Simulation summary

| Crystal | Space group | System | Functional | Remark | Result |
|---|---|---|---|---|---|
| β-BaZrF6 | - | point defect Er_Ba | r2SCAN with HSE06 band edges | further charges may be stable; 4f levels left out | E(+/0) - E_VBM 6.60 eV; E_CBM - E(+/0) 2.12 eV |
| beta-Si3N4 | - | Al_Si-Ge_Si complex | DFT-r2SCAN | Al_Si–Ge_Si(-3) has rearranged away from the named sites; some electrons of Al_Si–Ge_Si(-3) may be the host's own | E(-/3-) - E_VBM 4.34 eV |
| ε-MoO3 | - | point defect N_O, atomic position 2e: 0.23, 0.25, 0.45 | DFT-HSE06 | further charges may be stable | E(3+/+) - E_VBM 1.95 eV; E_CBM - E(3+/+) 1.60 eV; E(+/-) - E_VBM 2.17 eV; E_CBM - E(+/-) 1.37 eV |
| Na3AsS3 | P213 | As vacancy | DFT-HSE06 | further charges may be stable | E(+/-) - E_VBM 1.73 eV; E_CBM - E(+/-) 1.70 eV; E(-/3-) - E_VBM 2.22 eV; E_CBM - E(-/3-) 1.21 eV |
| y-Y2Si2O7 | - | point defect Mg_Y | DD-RSH-CAM | further charges may be stable | E(0/-) - E_VBM 2.61 eV; E_CBM - E(0/-) 6.45 eV |
| melilite-type Sr2MgGe2O7 | - | point defect F_O, atomic position 4e: 0.36, 0.86, 0.73 | r2SCAN with HSE06 band edges | - | E(+/-) - E_VBM 3.98 eV; E_CBM - E(+/-) 1.52 eV |
| monoclinic V2O3(SeO3)2 | P21/c | vanadium interstitial | r2SCAN+rVV10 with HSE06 band edges | further charges may be stable | E(5+/4+) - E_VBM 0.71 eV; E_CBM - E(5+/4+) 2.59 eV; E(4+/3+) - E_VBM 1.17 eV; E_CBM - E(4+/3+) 2.13 eV; E(3+/2+) - E_VBM 1.86 eV; E_CBM - E(3+/2+) 1.44 eV |
| monoclinic Rb4ThMo4O16 | C2/c | point defect Ba_Rb, 8f site at (0.23, 0.25, 0.65) | r2SCAN with HSE06 band edges | further charges may be stable | E(+/0) - E_VBM 3.82 eV; E_CBM - E(+/0) 1.33 eV |